Q: What does r2SCAN meta-GGA give for TiBiSb in Ima2, #46?
A: The colour CIELAB (L*) is 80, the colour CIELAB (a*) is 1, the colour CIELAB (b*) is -1 and the colour CIELAB (C*) is 1.

Q: What does r2SCAN meta-GGA give for Ta2VC2 in C2/m?
A: The colour CIELAB (L*) is 75, the colour CIELAB (a*) is 0.00, the colour CIELAB (b*) is 3 and the colour CIELAB (C*) is 3.

Task: estimate the r2SCAN meta-GGA result for Zr₂RhPt in Amm2, #38.
Answer: colour CIELAB (L*) 78, colour CIELAB (a*) 0.00, colour CIELAB (b*) 1 and colour CIELAB (C*) 2

Task: estimate the r2SCAN meta-GGA result for Zr2TaPd in P4/mmm.
Answer: colour CIELAB (L*) 84, colour CIELAB (a*) -5, colour CIELAB (b*) 11 and colour CIELAB (C*) 12

Task: estimate the r2SCAN meta-GGA result for SrSc₄S₆ in Cmcm, #63.
Answer: colour CIELAB (L*) 44, colour CIELAB (a*) 1, colour CIELAB (b*) -18 and colour CIELAB (C*) 18

Q: What does r2SCAN meta-GGA give for Zr₂In in C2/m, #12?
A: The colour CIELAB (L*) is 79, the colour CIELAB (a*) is 0.00, the colour CIELAB (b*) is -1 and the colour CIELAB (C*) is 2.

Task: estimate the r2SCAN meta-GGA result for AuRhSe₄ in C2/m, #12.
Answer: colour CIELAB (L*) 80, colour CIELAB (a*) -1, colour CIELAB (b*) 4 and colour CIELAB (C*) 4

Q: What does r2SCAN meta-GGA give for SrZn₁₂ in I4/mmm, #139?
A: The colour CIELAB (L*) is 89, the colour CIELAB (a*) is 0.00, the colour CIELAB (b*) is -1 and the colour CIELAB (C*) is 1.

Task: estimate the r2SCAN meta-GGA result for Mg₅Cu₃ in P4/mmm, #123.
Answer: colour CIELAB (L*) 92, colour CIELAB (a*) 1, colour CIELAB (b*) -1 and colour CIELAB (C*) 1

Task: estimate the r2SCAN meta-GGA result for TaRhGe in P6̄m2, #187.
Answer: colour CIELAB (L*) 79, colour CIELAB (a*) 4, colour CIELAB (b*) -7 and colour CIELAB (C*) 8

Task: estimate the r2SCAN meta-GGA result for MoRh2Cu in Pmmn.
Answer: colour CIELAB (L*) 83, colour CIELAB (a*) 1, colour CIELAB (b*) -1 and colour CIELAB (C*) 1

Q: What does r2SCAN meta-GGA give for CaNi₂CuGa₄ in R3̄m, #166?
A: The colour CIELAB (L*) is 75, the colour CIELAB (a*) is 0.00, the colour CIELAB (b*) is 4 and the colour CIELAB (C*) is 4.

Q: What does r2SCAN meta-GGA give for Ba₂Mg₄AgGe₃ in P4̄m2, #115?
A: The colour CIELAB (L*) is 70, the colour CIELAB (a*) is 4, the colour CIELAB (b*) is -8 and the colour CIELAB (C*) is 9.

Task: estimate the r2SCAN meta-GGA result for CaPtInGa in C2/m, #12.
Answer: colour CIELAB (L*) 77, colour CIELAB (a*) 3, colour CIELAB (b*) 0.00 and colour CIELAB (C*) 3

Q: What does r2SCAN meta-GGA give for Ba2Pt4AuSn3 in P-4m2?
A: The colour CIELAB (L*) is 78, the colour CIELAB (a*) is 2, the colour CIELAB (b*) is 9 and the colour CIELAB (C*) is 9.

Task: estimate the r2SCAN meta-GGA result for CaLaRhGa in Amm2, #38.
Answer: colour CIELAB (L*) 79, colour CIELAB (a*) 0.00, colour CIELAB (b*) 3 and colour CIELAB (C*) 3